DFT results

## gallium aluminum oxide (GaAlO₃) [#33], silicon dopant on an aluminum site (Si_Al), 4a position with (x, y, z) = (0.18, 0.47, 0.2)
HSE06 results
E(0/1+) - E_VBM: 5.26 eV
E_CBM - E(0/1+): 0.02 eV

## hafnon (HfSiO₄), complex formed by an yttrium dopant on a hafnium site and a fluorine dopant on an oxygen site (Y_Hf–F_O)
HSE06 results
pair binding energy ((F_O–Y_Hf) (q = +1) from F_O (q = +1) + Y_Hf (q = 0), energy released on pairing): 0.33 eV
pair binding energy ((F_O–Y_Hf) (q = 0) from F_O (q = +1) + Y_Hf (q = -1), energy released on pairing): 0.62 eV